Computed values

Au2Be (I4/mmm) by r2SCAN + spin-orbit coupling (remark: not checked against measurements) -> ρ₀λ product along a (constant mean free path approximation) 9.03 ×10⁻¹⁶ Ω m², resistivity–mean free path product for transport along c, constant-λ approximation 9.29 ×10⁻¹⁶ Ω m², direction-averaged ρ₀λ product (constant mean free path approximation) 9.12 ×10⁻¹⁶ Ω m²
CaHg2 (P6/mmm), r2SCAN-relaxed structure by r2SCAN + spin-orbit coupling -> ρ₀λ product along a (constant mean free path approximation) 18.6 ×10⁻¹⁶ Ω m², resistivity–mean free path product for transport along c, constant-λ approximation 14.6 ×10⁻¹⁶ Ω m², resistivity scaling figure of merit ρλ (constant-λ approximation, from orientation-averaged σ) 17.1 ×10⁻¹⁶ Ω m²
Nb5Ga3 (I4/mcm), r2SCAN-relaxed structure by HSE06 -> ρ₀λ product along a (constant mean free path approximation) 32.9 ×10⁻¹⁶ Ω m², resistivity–mean free path product for transport along c, constant-λ approximation 14.0 ×10⁻¹⁶ Ω m², resistivity scaling figure of merit ρλ (constant-λ approximation, from orientation-averaged σ) 22.7 ×10⁻¹⁶ Ω m²
Pt2Sn3 (P63/mmc), r2SCAN-relaxed structure by PBEsol -> ρ₀λ product along a (constant mean free path approximation) 12.1 ×10⁻¹⁶ Ω m², resistivity–mean free path product for transport along c, constant-λ approximation 26.6 ×10⁻¹⁶ Ω m², resistivity scaling figure of merit ρλ (constant-λ approximation, from orientation-averaged σ) 14.8 ×10⁻¹⁶ Ω m²
Zr5Al4 (P63/mcm), r2SCAN-relaxed structure by PBEsol -> ρ₀λ product along a (constant mean free path approximation) 28.7 ×10⁻¹⁶ Ω m², resistivity–mean free path product for transport along c, constant-λ approximation 11.3 ×10⁻¹⁶ Ω m², resistivity scaling figure of merit ρλ (constant-λ approximation, from orientation-averaged σ) 19.0 ×10⁻¹⁶ Ω m²
La3ZrSb5 (P63/mcm), r2SCAN structure by r2SCAN + spin-orbit coupling (remark: without dispersion, so weakly bound layers or chains may lie too far apart) -> ρ₀λ product along a (constant mean free path approximation) 85.4 ×10⁻¹⁶ Ω m², resistivity–mean free path product for transport along c, constant-λ approximation 20.2 ×10⁻¹⁶ Ω m², resistivity scaling figure of merit ρλ (constant-λ approximation, from orientation-averaged σ) 41.2 ×10⁻¹⁶ Ω m²
Ca2Pd2Ag (Immm), relaxed using the r2SCAN functional, a the shortest axis and c the longest by HSE06 -> ρ₀λ product along a (constant mean free path approximation) 15.1 ×10⁻¹⁶ Ω m², (ρ₀λ)_b, constant mean free path 15.5 ×10⁻¹⁶ Ω m², resistivity–mean free path product for transport along c, constant-λ approximation 20.5 ×10⁻¹⁶ Ω m², resistivity scaling figure of merit ρλ (constant-λ approximation, from orientation-averaged σ) 16.7 ×10⁻¹⁶ Ω m²
Lu6Ni2Ga (Immm), r2SCAN structure, axes a < b < c by PBEsol -> ρ₀λ product along a (constant mean free path approximation) 22.8 ×10⁻¹⁶ Ω m², (ρ₀λ)_b, constant mean free path 34.6 ×10⁻¹⁶ Ω m², resistivity–mean free path product for transport along c, constant-λ approximation 39.1 ×10⁻¹⁶ Ω m², resistivity scaling figure of merit ρλ (constant-λ approximation, from orientation-averaged σ) 30.5 ×10⁻¹⁶ Ω m²
Pd2B (Pnnm) by r²SCAN (remark: not checked against measurements) -> ρ₀λ product along a (constant mean free path approximation) 12.9 ×10⁻¹⁶ Ω m², (ρ₀λ)_b, constant mean free path 7.73 ×10⁻¹⁶ Ω m², resistivity–mean free path product for transport along c, constant-λ approximation 22.5 ×10⁻¹⁶ Ω m², direction-averaged ρ₀λ product (constant mean free path approximation) 11.9 ×10⁻¹⁶ Ω m²
A15 Nb3Os, r2SCAN-relaxed structure by r2SCAN + spin-orbit coupling -> ρ₀λ product (constant mean free path approximation) 11.1 ×10⁻¹⁶ Ω m²
LiCaSn (P-6m2), r2SCAN structure by LAK -> ρ₀λ product along a (constant mean free path approximation) 31.4 ×10⁻¹⁶ Ω m², resistivity–mean free path product for transport along c, constant-λ approximation 44.8 ×10⁻¹⁶ Ω m², resistivity scaling figure of merit ρλ (constant-λ approximation, from orientation-averaged σ) 34.9 ×10⁻¹⁶ Ω m²
YNi2Ge2 (I4/mmm), r2SCAN structure by r²SCAN -> ρ₀λ product along a (constant mean free path approximation) 12.4 ×10⁻¹⁶ Ω m², resistivity–mean free path product for transport along c, constant-λ approximation 9.40 ×10⁻¹⁶ Ω m², resistivity scaling figure of merit ρλ (constant-λ approximation, from orientation-averaged σ) 11.2 ×10⁻¹⁶ Ω m²
Nb2PdS6 (C2/m), r2SCAN-relaxed structure, b < c < a by r2SCAN + spin-orbit coupling (remark: without dispersion, so weakly bound layers or chains may lie too far apart; it has a gap, or nearly one, in some functional, so may be no metal) -> resistivity scaling figure of merit ρλ (constant-λ approximation, from orientation-averaged σ) 78.9 ×10⁻¹⁶ Ω m²
CrB-type scandium monosilicide by RPBE (remark: not checked against measurements) -> ρ₀λ product along a (constant mean free path approximation) 41.8 ×10⁻¹⁶ Ω m², (ρ₀λ)_b, constant mean free path 30.2 ×10⁻¹⁶ Ω m², resistivity–mean free path product for transport along c, constant-λ approximation 7.11 ×10⁻¹⁶ Ω m², direction-averaged ρ₀λ product (constant mean free path approximation) 15.2 ×10⁻¹⁶ Ω m²
ZrOs (Pm-3m), r2SCAN structure by PBEsol -> ρ₀λ product (constant mean free path approximation) 17.8 ×10⁻¹⁶ Ω m²
Y2Pd2In (P4/mbm), r2SCAN-relaxed structure by r²SCAN -> ρ₀λ product along a (constant mean free path approximation) 22.4 ×10⁻¹⁶ Ω m², resistivity–mean free path product for transport along c, constant-λ approximation 14.8 ×10⁻¹⁶ Ω m², resistivity scaling figure of merit ρλ (constant-λ approximation, from orientation-averaged σ) 19.1 ×10⁻¹⁶ Ω m²
mercury (P6/mmm), r2SCAN-relaxed structure by r²SCAN (remark: the lattice has imaginary phonons at 295 K in one or more functionals) -> ρ₀λ product along a (constant mean free path approximation) 27.7 ×10⁻¹⁶ Ω m², resistivity–mean free path product for transport along c, constant-λ approximation 40.1 ×10⁻¹⁶ Ω m², resistivity scaling figure of merit ρλ (constant-λ approximation, from orientation-averaged σ) 30.9 ×10⁻¹⁶ Ω m²
ZrRhSn (P-62m), r2SCAN structure by HSE06 -> ρ₀λ product along a (constant mean free path approximation) 261 ×10⁻¹⁶ Ω m², resistivity–mean free path product for transport along c, constant-λ approximation 12.6 ×10⁻¹⁶ Ω m², resistivity scaling figure of merit ρλ (constant-λ approximation, from orientation-averaged σ) 34.5 ×10⁻¹⁶ Ω m²
CaCu4In (F-43m), r2SCAN-relaxed structure by r2SCAN + spin-orbit coupling -> ρ₀λ product (constant mean free path approximation) 11.9 ×10⁻¹⁶ Ω m²
SrAuIn (Pnma), structure optimized with r2SCAN, axes chosen so that c > a > b by LAK -> ρ₀λ product along a (constant mean free path approximation) 38.4 ×10⁻¹⁶ Ω m², (ρ₀λ)_b, constant mean free path 23.5 ×10⁻¹⁶ Ω m², resistivity–mean free path product for transport along c, constant-λ approximation 24.6 ×10⁻¹⁶ Ω m², resistivity scaling figure of merit ρλ (constant-λ approximation, from orientation-averaged σ) 27.5 ×10⁻¹⁶ Ω m²
HfIr3B4 (P63/m), r2SCAN-relaxed structure by PBEsol -> ρ₀λ product along a (constant mean free path approximation) 30.4 ×10⁻¹⁶ Ω m², resistivity–mean free path product for transport along c, constant-λ approximation 11.6 ×10⁻¹⁶ Ω m², resistivity scaling figure of merit ρλ (constant-λ approximation, from orientation-averaged σ) 19.8 ×10⁻¹⁶ Ω m²
Ni2Ta9S6 (P-62m), r2SCAN-relaxed structure by r2SCAN + spin-orbit coupling -> ρ₀λ product along a (constant mean free path approximation) 147 ×10⁻¹⁶ Ω m², resistivity–mean free path product for transport along c, constant-λ approximation 24.3 ×10⁻¹⁶ Ω m², resistivity scaling figure of merit ρλ (constant-λ approximation, from orientation-averaged σ) 54.8 ×10⁻¹⁶ Ω m²
NbRh (Pmma), r2SCAN-relaxed structure, b < c < a by r²SCAN -> ρ₀λ product along a (constant mean free path approximation) 11.6 ×10⁻¹⁶ Ω m², (ρ₀λ)_b, constant mean free path 6.62 ×10⁻¹⁶ Ω m², resistivity–mean free path product for transport along c, constant-λ approximation 7.55 ×10⁻¹⁶ Ω m², resistivity scaling figure of merit ρλ (constant-λ approximation, from orientation-averaged σ) 8.12 ×10⁻¹⁶ Ω m²
TaRuSi (Ima2), r2SCAN structure, axes c < a < b by r2SCAN + spin-orbit coupling -> ρ₀λ product along a (constant mean free path approximation) 12.9 ×10⁻¹⁶ Ω m², (ρ₀λ)_b, constant mean free path 53.8 ×10⁻¹⁶ Ω m², resistivity–mean free path product for transport along c, constant-λ approximation 63.3 ×10⁻¹⁶ Ω m², resistivity scaling figure of merit ρλ (constant-λ approximation, from orientation-averaged σ) 26.9 ×10⁻¹⁶ Ω m²
Lu2MgGe2 (P4/mbm), r2SCAN structure by PBEsol -> ρ₀λ product along a (constant mean free path approximation) 38.5 ×10⁻¹⁶ Ω m², resistivity–mean free path product for transport along c, constant-λ approximation 19.8 ×10⁻¹⁶ Ω m², resistivity scaling figure of merit ρλ (constant-λ approximation, from orientation-averaged σ) 29.3 ×10⁻¹⁶ Ω m²
MoPt2-type WPt2, relaxed using the r2SCAN functional, a the shortest axis and c the longest by r²SCAN -> ρ₀λ product along a (constant mean free path approximation) 5.08 ×10⁻¹⁶ Ω m², (ρ₀λ)_b, constant mean free path 11.2 ×10⁻¹⁶ Ω m², resistivity–mean free path product for transport along c, constant-λ approximation 19.3 ×10⁻¹⁶ Ω m², resistivity scaling figure of merit ρλ (constant-λ approximation, from orientation-averaged σ) 8.87 ×10⁻¹⁶ Ω m²
MoCoB (Pnma), structure optimized with r2SCAN, axes chosen so that c > a > b by HSE06 -> ρ₀λ product along a (constant mean free path approximation) 39.5 ×10⁻¹⁶ Ω m², (ρ₀λ)_b, constant mean free path 26.1 ×10⁻¹⁶ Ω m², resistivity–mean free path product for transport along c, constant-λ approximation 39.7 ×10⁻¹⁶ Ω m², resistivity scaling figure of merit ρλ (constant-λ approximation, from orientation-averaged σ) 33.8 ×10⁻¹⁶ Ω m²
L12 Pt3Ag (Pm-3m) by LAK (remark: not checked against measurements) -> ρ₀λ product (constant mean free path approximation) 7.12 ×10⁻¹⁶ Ω m²
Nb7B6C3 (Cmmm), r²SCAN geometry, a < c < b setting by HSE06 -> ρ₀λ product along a (constant mean free path approximation) 19.7 ×10⁻¹⁶ Ω m², (ρ₀λ)_b, constant mean free path 51.2 ×10⁻¹⁶ Ω m², resistivity–mean free path product for transport along c, constant-λ approximation 21.5 ×10⁻¹⁶ Ω m², resistivity scaling figure of merit ρλ (constant-λ approximation, from orientation-averaged σ) 25.7 ×10⁻¹⁶ Ω m²
B20 rhodium silicide, r2SCAN-relaxed structure by r²SCAN -> ρ₀λ product (constant mean free path approximation) 76.5 ×10⁻¹⁶ Ω m²
LiRhIn2 (Fm-3m), r2SCAN-relaxed structure by LAK -> ρ₀λ product (constant mean free path approximation) 9.51 ×10⁻¹⁶ Ω m²
YCuIn (P-62m), r2SCAN-relaxed structure by PBEsol -> ρ₀λ product along a (constant mean free path approximation) 36.0 ×10⁻¹⁶ Ω m², resistivity–mean free path product for transport along c, constant-λ approximation 10.1 ×10⁻¹⁶ Ω m², resistivity scaling figure of merit ρλ (constant-λ approximation, from orientation-averaged σ) 19.4 ×10⁻¹⁶ Ω m²